Computed values

Zn₂Rh₃Ta [P4/mmm, no. 123] by HSE06 -> mean atomic volume 14.4 Å³/atom
ZrV3P2 [I4mm] by HSE06 -> mean atomic volume 14.0 Å³/atom
YNiB2 [Amm2], +2.25% uniaxial strain along [100] by HSEsol -> mean atomic volume 13.5 Å³/atom
Mg3ZnSTe3 [R3m] by GW (G0W0@HSE06) -> calculated lowest direct bandgap 3.095 eV
GaIn₃Ca₂Te₈ [Pm, no. 6], +3.6% biaxial strain parallel to (010) by PBEsol -> strain-induced change in total energy 15.76 meV/atom, mean in-plane normal stress in the tension-positive convention 2.026 GPa
MoVSi₂ [Pmm2, no. 25] by HSE06 -> N(E) within ~0.2 eV of EF 0.408 states/eV per atom, mean Fermi speed 4.933 10⁵ m/s
PdSr₃As₄ [Immm, no. 71] by SOGGA -> N(E) within ~0.2 eV of EF 0.301 states/eV per atom
Nb₂LuYO₈ [C2, no. 5] by PBEsol -> ⟨ε∞⟩ 4.998, mean long-wavelength refractive index 2.236